First-principles data

| formula | space group | system | functional | remark | result |
|---|---|---|---|---|---|
| Co2Ni | I4/mmm | (110) surface, 6.9 Å film | r2SCAN meta-GGA | - | electronic DOS in a window of about ±0.2 eV centered on the Fermi energy 0.918 states/eV per atom; spin polarisation near the Fermi level -70.74 %; maximum local spin moment 2.005 μB |
| TiIr5 | Cmmm | (010) surface, 11.6 Å film | optPBE-vdW | - | electronic DOS in a window of about ±0.2 eV centered on the Fermi energy 1.001 states/eV per atom |
| Sr2AlO4 | I4/mmm | - | MS0 | - | electronic DOS in a window of about ±0.2 eV centered on the Fermi energy 0.980 states/eV per atom |
| PdAu6In2(001) surface | C2/m | 8.0 Å film | r2SCAN+SOC | - | electronic DOS in a window of about ±0.2 eV centered on the Fermi energy 0.356 states/eV per atom |
| Co3CuAl4(110) surface | P2/m | 4.6 Å film | r2SCAN meta-GGA | - | electronic DOS in a window of about ±0.2 eV centered on the Fermi energy 0.440 states/eV per atom; spin polarisation near the Fermi level -17.45 %; maximum local spin moment 0.965 μB |
| YbAu2Si2 | - | (100) surface slab, about 11 Å thick, with Ag for the outermost Au | r2SCAN meta-GGA | doubtful | electronic DOS in a window of about ±0.2 eV centered on the Fermi energy 0.364 states/eV per atom |
| NiAu2 | I4/mmm | - | HSE06 hybrid DFT | - | electronic DOS in a window of about ±0.2 eV centered on the Fermi energy 0.346 states/eV per atom; ⟨vF⟩ 8.363 10⁵ m/s |
| HfZrSn | P-62m | - | TM | - | electronic DOS in a window of about ±0.2 eV centered on the Fermi energy 0.501 states/eV per atom |
| SrInP | P4/nmm | - | TASK | - | electronic DOS in a window of about ±0.2 eV centered on the Fermi energy 0.171 states/eV per atom |
| WRu2Ga(110) surface | P4/mmm | 6.3 Å film | r2SCAN meta-GGA | - | electronic DOS in a window of about ±0.2 eV centered on the Fermi energy 0.844 states/eV per atom |
| ZrMnRh2 | Fm-3m | - | DFT (PBEsol) | - | electronic DOS in a window of about ±0.2 eV centered on the Fermi energy 0.356 states/eV per atom; ⟨vF⟩ 4.180 10⁵ m/s; spin polarisation near the Fermi level -36.89 %; maximum local spin moment 3.900 μB |
| Sr2Cu(101) surface | I4/mcm | 10.3 Å film | rev-vdW-DF2 | - | electronic DOS in a window of about ±0.2 eV centered on the Fermi energy 0.806 states/eV per atom |
| ZrNi4P2(001) surface | P42/mnm | 5.3 Å film | HSE06 hybrid DFT | - | electronic DOS in a window of about ±0.2 eV centered on the Fermi energy 0.498 states/eV per atom |
| CeP2(010) surface | P21/c | 6.2 Å film | BEEF-vdW | - | electronic DOS in a window of about ±0.2 eV centered on the Fermi energy 1.576 states/eV per atom; spin polarisation near the Fermi level 75.98 %; maximum local spin moment 0.663 μB |
| Ir8Al | I4/mmm | (001) surface, 7.7 Å film | DFT-LDA | - | electronic DOS in a window of about ±0.2 eV centered on the Fermi energy 1.253 states/eV per atom |
| MgZr2 | - | (10-11) surface slab, about 14 Å thick, with In for the outermost Mg | DFT (PBEsol) | - | electronic DOS in a window of about ±0.2 eV centered on the Fermi energy 1.075 states/eV per atom |